{"formula": "LiMg2GaTe4", "sg": "I-4", "xc": "the study of doping limits (r2SCAN+rVV10, against HSE06's band edges)", "p-type Fermi-level pinning energy above the valence-band maximum [eV]": 0.85, "upper limit of the Fermi level under n-type doping, measured down from the CBM [eV]": 0.79, "lower of the two doping limits, each measured into the gap from its band edge [eV]": 0.79}
{"formula": "tetragonal Mg5CdSn6As12", "sg": "#82", "xc": "the study of doping limits (r2SCAN, against HSE06's band edges)", "p-type Fermi-level pinning energy above the valence-band maximum [eV]": 0.39, "upper limit of the Fermi level under n-type doping, measured down from the CBM [eV]": -0.63}
{"formula": "tetragonal CsAlTe2", "sg": "#122", "xc": "the study of doping limits (r2SCAN+rVV10, against HSE06's band edges)", "p-type Fermi-level pinning energy above the valence-band maximum [eV]": -0.26, "upper limit of the Fermi level under n-type doping, measured down from the CBM [eV]": 0.63}
{"formula": "orthorhombic Cu2SiO3", "sg": "#71", "xc": "the study of doping limits (r2SCAN, against HSE06's band edges)", "p-type Fermi-level pinning energy above the valence-band maximum [eV]": -0.50, "upper limit of the Fermi level under n-type doping, measured down from the CBM [eV]": 1.09}
{"formula": "rhombohedral Y2CuPaO6", "sg": "#166", "xc": "the study of doping limits (r2SCAN, against HSE06's band edges)", "p-type Fermi-level pinning energy above the valence-band maximum [eV]": 0.53, "upper limit of the Fermi level under n-type doping, measured down from the CBM [eV]": 2.30}
{"formula": "monoclinic Sn2GeO6", "sg": "#14", "xc": "the study of doping limits (r2SCAN, against HSE06's band edges)", "p-type Fermi-level pinning energy above the valence-band maximum [eV]": 1.05, "upper limit of the Fermi level under n-type doping, measured down from the CBM [eV]": -1.90}
{"formula": "tetragonal LiMgZnGaTe4", "sg": "#82", "xc": "the study of doping limits (r2SCAN, against HSE06's band edges)", "p-type Fermi-level pinning energy above the valence-band maximum [eV]": 0.65, "upper limit of the Fermi level under n-type doping, measured down from the CBM [eV]": 0.86, "lower of the two doping limits, each measured into the gap from its band edge [eV]": 0.65}
{"formula": "2H-MoTe2", "xc": "the study of doping limits (r2SCAN+rVV10, against HSE06's band edges)", "p-type Fermi-level pinning energy above the valence-band maximum [eV]": -1.19, "upper limit of the Fermi level under n-type doping, measured down from the CBM [eV]": -0.86}
{"formula": "Ca15OsO16", "sg": "P4/mmm", "xc": "the study of doping limits (r2SCAN, against HSE06's band edges)", "p-type Fermi-level pinning energy above the valence-band maximum [eV]": -1.98, "upper limit of the Fermi level under n-type doping, measured down from the CBM [eV]": 3.74}
{"formula": "cubic Li3YN2", "sg": "#206", "xc": "the study of doping limits (r2SCAN, against HSE06's band edges)", "p-type Fermi-level pinning energy above the valence-band maximum [eV]": 0.69, "upper limit of the Fermi level under n-type doping, measured down from the CBM [eV]": 0.38, "lower of the two doping limits, each measured into the gap from its band edge [eV]": 0.38}
{"formula": "beta-NaFeO2-type LiGaSe2", "xc": "the study of doping limits (r2SCAN, against HSE06's band edges)", "p-type Fermi-level pinning energy above the valence-band maximum [eV]": 0.39, "upper limit of the Fermi level under n-type doping, measured down from the CBM [eV]": 0.53}
{"formula": "orthorhombic ZnSiAs2", "sg": "#33", "xc": "the study of doping limits (r2SCAN, against HSE06's band edges)", "p-type Fermi-level pinning energy above the valence-band maximum [eV]": -0.45, "upper limit of the Fermi level under n-type doping, measured down from the CBM [eV]": 0.46}
{"formula": "2H-SnS2", "xc": "the study of doping limits (r2SCAN+rVV10, against HSE06's band edges)", "p-type Fermi-level pinning energy above the valence-band maximum [eV]": 0.57, "upper limit of the Fermi level under n-type doping, measured down from the CBM [eV]": -0.64}
{"formula": "monoclinic LiAg3Mg4Zn4Al4O16", "sg": "#12", "xc": "the study of doping limits (r2SCAN, against HSE06's band edges)", "p-type Fermi-level pinning energy above the valence-band maximum [eV]": 0.87}
{"formula": "Ba4GaON3", "sg": "Pbca", "xc": "the study of doping limits (r2SCAN, against HSE06's band edges)", "p-type Fermi-level pinning energy above the valence-band maximum [eV]": 1.34}
{"formula": "Sb2O5", "sg": "C2/c", "xc": "the study of doping limits (r2SCAN, against HSE06's band edges)", "p-type Fermi-level pinning energy above the valence-band maximum [eV]": 1.24, "upper limit of the Fermi level under n-type doping, measured down from the CBM [eV]": -1.49}